DFT results

| compound | space group | system | functional | remark | surface energy σ [J m-2] |
|---|---|---|---|---|---|
| RuRh2Pd | #166 | (11-20) surface, slab thickness = 6.7 Å | PBEsol | - | 2.7 |
| MoRhP | #62 | (0 1 0) surface, slab thickness = 3.9 Å | HISS | doubtful: it includes the strain energy of another functional's geometry | 2.5 |
| MgAgP | #216 | (1 1 0) surface, slab thickness = 8.6 Å | PBEsol | - | 0.8 |
| ZrAuGe2 | P4/nmm | (100) surface, 13.6 Å film | PBEsol | - | 1.5 |
| SrMg2As2 | #164 | (10-11) surface, slab thickness = 10.1 Å | PBEsol | - | 0.6 |
| W7Ag | #65 | (1 0 0) surface, slab thickness = 7.9 Å | vdW-DF3-opt2 | doubtful: it includes the strain energy of another functional's geometry | 3.6 |
| CoCu3 | #12 | (0 1 0) surface, slab thickness = 3.7 Å | WC | doubtful: it includes the strain energy of another functional's geometry | 2.5 |
| In5P3Sb2 | C2 | (100) surface, 19.4 Å film | HISS+SOC | doubtful: it includes the strain energy of another functional's geometry | 0.9 |
| V5Mo3 | #123 | (1 1 0) surface, slab thickness = 8.5 Å | HSE06 | doubtful: it includes the strain energy of another functional's geometry | 2.8 |
| CdInSbS | R3m | (11-20) surface, 8.8 Å film | LDA | doubtful: it includes the strain energy of another functional's geometry | 0.4 |
| Fr4OCl2 | #139 | (1 0 0) surface, slab thickness = 11.6 Å | r²SCAN | - | 0.1 |
| Rb2LiRhBr6 | P-3m1 | (10-10) surface, 18.9 Å film | r²SCAN | - | 0.1 |
| AcZnPO | #129 | (1 0 0) surface, slab thickness = 14.3 Å | PBEsol | - | 0.9 |
| Mg5Sc4 | #139 | (1 0 1) surface, slab thickness = 8.4 Å | MACE-MPA-0 (machine-learned potential) | - | 1.1 |
| Ta7Ni6 | #166 | (10-11) surface, slab thickness = 12.5 Å | r²SCAN+rVV10 | - | 3.4 |
| NbRhNi | Amm2 | (100) surface, 17.3 Å film | LDA | doubtful: it includes the strain energy of another functional's geometry | 2.7 |